DFT results

1. Ag2LiAsSe4 (space group I-4): DFT-HSE06 CBM effective mass 0.19 m_0
2. RaTiO3 (space group Pm-3m): DFT (LDA) (remark: doubtful) CBM effective mass 0.58 m_0
3. Mg3Cd3Se2Te4 (space group P3m1): DFT-PBEsol CBM effective mass 0.12 m_0
4. VRuP (space group F-43m): TASK CBM effective mass 0.45 m_0
5. Sr3CaCl8 (space group I4/mmm): HSE12s (remark: doubtful) CBM effective mass 0.44 m_0
6. InGaBP3 (space group P63mc): GAM (remark: doubtful: the gap is so narrow that the bands may be inverted) CBM effective mass 0.25 m_0
7. K4NaLi3S2Se2 (space group Fmm2): vdW-DF-cx CBM effective mass 0.29 m_0
8. NaOsF6 (space group R-3m): r²SCAN+D3(BJ) CBM effective mass 5.08 m_0